Simulation summary

crystal  system  theory  remark  barrier to migrate 10 Å from its lowest site [eV]
an extra Ir atom in amorphous ZnSnO3  charge +3, mean over cells  r2SCAN meta-GGA  not checked against measurements; a learned potential made the glass; a saddle is unconfirmed  3.89
interstitial Ti in a-SiCN:H with 39 at.% H  defect charge +1, ensemble average over cells  r2SCAN meta-GGA  not checked against measurements; the glass is a bond-switching model; an electronic state is unsure; a lower path may be missing; a saddle is unconfirmed  3.41
Ir atom inserted into amorphous Na2Si2O5  defect charge +2, ensemble average over cells  r2SCAN+rVV10 on r2SCAN geometries  not checked against measurements; a learned potential made the glass; a lower path may be missing  3.23
one excess Ti atom in organosilicate low-k dielectric (SiCOH) with 1/4 of bridges as CH2  defect charge 0, ensemble average over cells  PBEsol on r2SCAN geometries  not checked against measurements; the glass is a bond-switching model; an electronic state is unsure; charge or spin leaves the guest in some cells; a lower path may be missing  2.40